First-principles data

Sc$_{5}$Si$_{2}$Sb [Fmmm], neutral Sb vacancy (V$_{\mathrm{Sb}}$), supercell size: 32 atoms, reference: pure elements / DFT (PBEsol) / defect formation energy: 4.26 eV
TlSbO3 [R-3], neutral Sb interstitial, 30-atom cell, from the pure elements / hybrid DFT (HSE06) (remark: doubtful: it includes the strain energy of another functional's geometry) / defect formation energy: 3.25 eV
CsAgZrF6 [P312], neutral O interstitial, 27-atom cell, from the pure elements / DFT (PBEsol) / defect formation energy: 1.59 eV
VMo$_{2}$NbS$_{8}$ (vanadium molybdenum niobium sulfide) [Cm], neutral S on the Mo site (S$_{\mathrm{Mo}}$) (site 2 of 2), supercell size: 24 atoms, reference: pure elements / vdW-DF-C09 (remark: doubtful: it includes the strain energy of another functional's geometry) / defect formation energy: 4.39 eV